Simulation summary

| Compound | Space group | Theory | Result |
|---|---|---|---|
| CaMn₂P₂ | P-3m1 | a calculation of effective masses (r2SCAN on HSE06+D3's structure, without spin-orbit coupling) | distance from the holes' edge to the other spin's 0.00 eV |
| cubic double perovskite Sr₂AlSbO₆ | - | a calculation of effective masses (r2SCAN on HSE06's structure, without spin-orbit coupling) | distance from the holes' edge to the other spin's 0.00 eV |
| PbLa₂Se₄ | I-42d | a calculation of effective masses (r2SCAN on HSE06's structure, without spin-orbit coupling) | distance from the holes' edge to the other spin's 0.00 eV; mean mass of the heavier carrier in r2SCAN 1.60 mₑ |
| yttrium oxytungstate | P2/c | a calculation of effective masses (r2SCAN on HSE06's structure, without spin-orbit coupling) | distance from the holes' edge to the other spin's 0.00 eV |
| PbSnI4 | Pmm2 | a calculation of effective masses (r2SCAN on HSE06+D3's structure, without spin-orbit coupling) | distance from the holes' edge to the other spin's 0.00 eV |
| Zn2P2Se6 | C2/m | a calculation of effective masses (r2SCAN on HSE06+D3's structure, without spin-orbit coupling) | distance from the holes' edge to the other spin's 0.00 eV |
| Ba₂PbTeO₆ | C2/m | a calculation of effective masses (r2SCAN on HSE06's structure, without spin-orbit coupling) | distance from the holes' edge to the other spin's 0.00 eV |
| InGaO₃ | Pna2₁ | a calculation of effective masses (r2SCAN on HSE06's structure, without spin-orbit coupling) | distance from the holes' edge to the other spin's 0.00 eV |
| LiCdO | R-3m | a calculation of effective masses (r2SCAN on HSE06's structure, without spin-orbit coupling) | distance from the holes' edge to the other spin's 0.00 eV; mean mass of the heavier carrier in r2SCAN 0.46 mₑ |
| RbCdBO₃ | P2₁3 | a calculation of effective masses (r2SCAN on HSE06's structure, without spin-orbit coupling) | distance from the holes' edge to the other spin's 0.00 eV |
| LaHgI5 | Cm | a calculation of effective masses (r2SCAN on HSE06+D3's structure, without spin-orbit coupling) | distance from the holes' edge to the other spin's 0.00 eV |